Calculated properties

## ZnO, S migration by the vacancy mechanism, wurtzite, on O's site, paired with a vacancy of O, charge 0
DFT-r2SCAN results
remark: In r2SCAN, at the highest saddle, a mostly filled level lies 0.18 eV above the host's conduction edge, so with that method's gap the defect may not hold this charge there; this method missed its lab check
diffusion barrier in the (0 0 1) plane: 2.69 eV

## SrIn3 [P63/mmc], In migration by the interstitial mechanism, path: the easiest
r2SCAN on a learned potential's paths results
migration barrier: 0.08 eV

## θ-Al2O3, helium interstitial migration, net charge 0
RPA+ on r2SCAN's orbitals results
remark: this method missed its lab check
energy barrier to migration along [0 1 0]: 0.87 eV

## bixbyite In2O3, gallium interstitial migration, triply positive
CCSD(T) embedded in RPA+ results
remark: this method missed its lab check
migration energy for three-dimensional diffusion: 1.14 eV

## benitoite-type BaSnSi3O9, V_Ba migration, ion charge: 2, path: the easiest
r2SCAN on a learned potential's paths results
migration barrier: 1.66 eV

## diamond-cubic Si, hydrogen interstitial migration, singly negative
DFT-HSE06 results
migration barrier in all three dimensions: 0.46 eV

## hexagonal La2O3, V_La migration, triply negative
DFT-HSE06 results
remark: not checked against measurements
migration barrier for the second-shortest hop (3.85 Å): 1.69 eV

## Ga2O3, Co migration by the interstitial mechanism, β-phase, charge +3
DFT-HSE06 results
remark: r2SCAN's barrier changed by -0.31 eV from the smaller supercell to the larger, so it may not be converged in the cell's size; At the highest saddle the closed shell isn't the lowest electronic state; If the spin changes on the way, to 4 unpaired electrons, the barrier in r2SCAN in the smaller cell could be as low as 1.05 eV; In r2SCAN, in the smaller cell, this record's own spin lies at only 0.96 eV at the highest saddle of the path with 4 unpaired electrons; If the spin changes on the way, to 2 unpaired electrons, the barrier in r2SCAN could be as low as 0.83 eV; If the spin changes on the way, to 2 unpaired electrons, the barrier in HSE06 could be as low as 0.78 eV; In r2SCAN, in the smaller cell, this record's own spin lies at only 0.80 eV at the highest saddle of the path with 2 unpaired electrons; r2SCAN's value in the smaller cell, where this and the later corrections are taken, differs from the larger cell's by 0.31 eV; this method missed its lab check
energy barrier to migration along [0 1 0]: 1.86 eV

## delta-HfN, V_N migration, path: the easiest
r2SCAN on a learned potential's paths results
migration barrier: 3.30 eV

## rutile SnO2, fluorine interstitial migration, singly negative
DFT-r2SCAN results
migration energy (Em) parallel to [0 0 1]: 0.09 eV
Em (3D, upper bound): 1.45 eV

## diamond-cubic Ge, hafnium interstitial migration, doubly positive, unpaired electrons: 2
DFT-HSE06 results
migration energy for three-dimensional diffusion: 1.67 eV

## rock-salt KBr, V_K migration, singly negative
CCSD(T) embedded in RPA+ results
1NN hop barrier (d = 4.67 Å): 0.68 eV

## fluorite-type CaF2, sodium interstitial migration, singly positive
RPA+ on HSE06's orbitals results
remark: this method missed its lab check
migration energy for three-dimensional diffusion: 2.63 eV

## MgP4 [P21/c], magnesium interstitial migration, ion charge: 2, path: the easiest
r2SCAN on a learned potential's paths results
migration barrier: 0.61 eV

## 4H-SiC, cobalt interstitial migration, net charge 0, unpaired electrons: 1
DFT-HSE06 results
migration energy in the (0 0 1) plane: 1.77 eV

## InP, S migration by the vacancy mechanism, zinc-blende, on P's site, paired with a vacancy of P, charge +2
DFT-r2SCAN results
remark: The guest and the vacancy have formal charges of one sign, so they may repel, and be kept together only by the definition; this method missed its lab check
migration energy for three-dimensional diffusion: 2.31 eV